Relaxed structures from a DFT study of Mg on Ga's site next to Se on As's site in GaAs (F-43m)

They can include metastable forms, forms that only their symmetry keeps from distorting, and reference structures, such as a clean host or a free molecule. Many lattices were held, and may come from another functional. Learned potentials proposed many of the starting structures, and made any amorphous part.

A supercell with the defect (107 As, 107 Ga, 1 Mg and 1 Se atoms), relaxed in r2SCAN:
216
Lattice="0 0 -17.0037 17.0042 0 0 0 -17.0043 0" pbc="T T T"
Ga 11.343 -17.003 -17.001
Ga 2.836 -14.146 -16.963
Ga 17.003 -11.344 -17.001
Ga 2.836 -8.509 -17
Ga 8.504 -8.504 -17.002
Ga 5.685 -5.685 -16.996
Ga 11.325 -5.68 -17.002
Ga 2.912 -2.912 -16.952
Ga 8.509 -2.836 -17
Ga 14.146 -2.836 -16.963
As 1.467 -15.551 -15.553
As 7.085 -15.586 -15.586
As 12.764 -15.589 -15.589
As 9.921 -12.754 -15.586
As 15.589 -12.764 -15.589
As 4.273 -12.73 -15.583
As 1.416 -9.921 -15.586
As 7.091 -9.915 -15.584
As 12.754 -9.921 -15.586
As 4.251 -7.087 -15.585
As 9.915 -7.091 -15.584
As 15.586 -7.085 -15.586
As 7.087 -4.251 -15.585
As 12.73 -4.273 -15.583
As 1.399 -4.248 -15.579
As 15.551 -1.466 -15.553
As 4.247 -1.399 -15.579
As 9.921 -1.416 -15.586
Ga 0.028 -14.169 -14.169
Ga 5.67 -14.166 -14.166
Ga 11.344 -14.177 -14.176
Ga 2.836 -11.335 -14.165
Ga 8.506 -11.338 -14.169
Ga 14.177 -11.344 -14.176
Ga 0.001 -8.505 -14.169
Ga 5.67 -8.503 -14.166
Ga 11.338 -8.506 -14.169
Ga 2.835 -5.667 -14.169
Ga 8.503 -5.67 -14.166
Ga 14.166 -5.67 -14.165
Ga 5.667 -2.836 -14.169
Ga 11.335 -2.836 -14.164
Ga 8.505 0 -14.169
Ga 14.169 -0.028 -14.169
Ga 2.835 -16.963 -14.146
Ga 16.963 -2.835 -14.146
As 9.92 -15.587 -12.754
As 15.589 -15.589 -12.764
As 7.088 -12.752 -12.751
As 12.755 -12.755 -12.755
As 4.253 -9.917 -12.75
As 9.92 -9.92 -12.752
As 15.587 -9.921 -12.754
As 1.416 -7.085 -12.753
As 7.085 -7.085 -12.751
As 12.751 -7.088 -12.751
As 9.917 -4.253 -12.751
As 4.249 -4.249 -12.752
As 1.415 -1.415 -12.758
As 7.085 -1.416 -12.753
As 4.273 -15.584 -12.731
As 1.417 -12.741 -12.742
As 15.583 -4.273 -12.731
As 12.741 -1.417 -12.742
Ga 17.002 -17.002 -11.343
Ga 2.836 -14.165 -11.335
Ga 8.506 -14.17 -11.337
Ga 14.177 -14.177 -11.344
Ga 0.003 -11.33 -11.33
Ga 5.67 -11.336 -11.335
Ga 11.339 -11.339 -11.339
Ga 2.836 -8.501 -11.336
Ga 8.504 -8.504 -11.335
Ga 14.17 -8.506 -11.337
Ga 5.668 -5.668 -11.336
Ga 11.336 -5.67 -11.335
Ga 17.003 -5.68 -11.324
Ga 2.828 -2.828 -11.34
Ga 8.501 -2.836 -11.336
Ga 14.165 -2.836 -11.335
Ga 5.68 0.002 -11.324
Ga 11.33 -0.003 -11.33
As 1.416 -15.586 -9.922
As 7.091 -15.585 -9.915
As 12.753 -15.587 -9.921
As 4.253 -12.751 -9.917
As 9.92 -12.752 -9.92
As 15.586 -12.753 -9.921
As 1.419 -9.915 -9.916
As 7.086 -9.919 -9.918
As 12.752 -9.92 -9.92
As 4.252 -7.084 -9.919
As 9.919 -7.086 -9.918
As 15.585 -7.091 -9.915
As 1.417 -4.252 -9.92
As 7.084 -4.252 -9.919
As 12.751 -4.253 -9.917
As 4.251 -1.417 -9.92
As 9.915 -1.419 -9.916
As 15.586 -1.416 -9.922
Ga 2.836 -17 -8.509
Ga 0 -14.17 -8.505
Ga 5.67 -14.167 -8.503
Ga 11.338 -14.17 -8.505
Ga 2.836 -11.336 -8.501
Ga 8.504 -11.336 -8.503
Ga 14.169 -11.338 -8.505
Ga -0.002 -8.504 -8.503
Ga 5.669 -8.503 -8.502
Ga 11.336 -8.504 -8.503
Ga 2.833 -5.668 -8.505
Ga 8.503 -5.669 -8.502
Ga 14.167 -5.67 -8.503
Ga 5.668 -2.834 -8.505
Ga 11.336 -2.836 -8.501
Ga 17 -2.836 -8.509
Ga 8.504 0.001 -8.503
Ga 14.17 0 -8.505
As 4.251 -15.586 -7.087
As 9.915 -15.585 -7.091
As 15.585 -15.585 -7.086
As 1.416 -12.753 -7.085
As 7.085 -12.752 -7.085
As 12.751 -12.752 -7.088
As 4.252 -9.919 -7.084
As 9.919 -9.919 -7.086
As 15.585 -9.915 -7.091
As 1.419 -7.089 -7.089
As 7.085 -7.085 -7.085
As 12.752 -7.085 -7.085
As 4.253 -4.253 -7.088
As 9.919 -4.252 -7.084
As 15.586 -4.251 -7.087
As 1.416 -1.416 -7.094
As 7.089 -1.42 -7.09
As 12.753 -1.416 -7.085
Ga 5.684 -16.997 -5.684
Ga 2.835 -14.17 -5.667
Ga 8.503 -14.167 -5.67
Ga 14.166 -14.166 -5.669
Ga 5.668 -11.337 -5.668
Ga 11.336 -11.336 -5.669
Ga 17.002 -11.325 -5.679
Ga 2.834 -8.505 -5.668
Ga 8.503 -8.503 -5.668
Ga 14.167 -8.503 -5.67
Ga 5.669 -5.669 -5.669
Ga 11.337 -5.668 -5.668
Ga 16.997 -5.684 -5.684
Ga 2.833 -2.833 -5.687
Ga 8.505 -2.834 -5.668
Ga 14.17 -2.835 -5.667
Ga 0.002 -0.002 -5.678
Ga 11.325 0.002 -5.679
As 7.087 -15.586 -4.251
As 12.731 -15.584 -4.273
As 9.917 -12.751 -4.253
As 15.583 -12.731 -4.273
As 1.417 -9.92 -4.252
As 7.084 -9.919 -4.252
As 12.751 -9.917 -4.253
As 4.254 -7.088 -4.253
As 9.919 -7.085 -4.252
As 15.586 -7.087 -4.251
As 1.43 -4.275 -4.275
As 7.088 -4.254 -4.253
As 4.275 -1.43 -4.275
As 9.92 -1.418 -4.252
As 1.398 -15.578 -4.248
As 4.249 -12.752 -4.249
As 12.752 -4.249 -4.249
As 15.578 -1.398 -4.248
Ga 2.912 -16.951 -2.914
Ga 16.95 -2.913 -2.914
Ga 8.509 -17.001 -2.836
Ga 14.146 -16.964 -2.834
Ga 5.667 -14.17 -2.835
Ga 11.335 -14.165 -2.835
Ga 16.964 -14.146 -2.834
Ga 2.828 -11.34 -2.828
Ga 8.502 -11.337 -2.835
Ga 14.165 -11.335 -2.835
Ga 5.668 -8.506 -2.833
Ga 11.337 -8.502 -2.835
Ga 17.001 -8.509 -2.836
Ga 2.833 -5.687 -2.832
Ga 8.506 -5.669 -2.833
Ga 14.17 -5.667 -2.835
Ga 5.687 -2.834 -2.832
Ga 11.34 -2.828 -2.828
As 15.553 -15.553 -1.466
Se 1.512 -1.512 -1.512
As 4.248 -15.579 -1.399
As 9.922 -15.587 -1.416
As 1.416 -12.757 -1.416
As 7.085 -12.754 -1.417
As 12.742 -12.743 -1.417
As 4.252 -9.92 -1.418
As 9.916 -9.916 -1.419
As 15.586 -9.922 -1.416
As 1.416 -7.094 -1.416
As 7.09 -7.09 -1.419
As 12.753 -7.085 -1.417
As 4.275 -4.275 -1.429
As 9.92 -4.252 -1.418
As 15.579 -4.248 -1.399
As 7.093 -1.417 -1.416
As 12.757 -1.416 -1.416
Ga 8.505 -14.17 0
Ga 14.17 -14.17 -0.026
Ga 5.681 -11.325 0.001
Ga 11.331 -11.331 -0.002
Ga 14.17 -8.505 0
Ga 0.003 -5.678 -0.002
Mg 0.019 -0.019 -0.017
Ga 5.678 -0.003 -0.002
